First-principles data

Compound	System	Method	Cobalt–sulfuryl O bond length [Å]	d(Co–OH) [Å]	d_min(Co–OH2) [Å]	Longest Co–O(H2O) bond [Å]
aqueous [Co(SO₄)(OH)(H₂O)₄] complex	octahedral, singlet, ligand bound by 1 sulfuryl O; ligand, in any protonation state: sulfate	B3LYP-D4/C-PCM with no outer waters	1.904	1.842	1.925	1.981